| crystal | case | method | mean distance from O to 2 Si neighbours (for the defect's O) [Å] | mean distance from B to 4 Si neighbours (for the defect's B) [Å] | net spin moment [μB] |
|---|---|---|---|---|---|
| 4H-SiC | O substitutional on C adjacent to a B substitutional on C, polytype 4H, total charge Q = 0, local symmetry Cs | r²SCAN | 1.814 | 1.917 | 1 |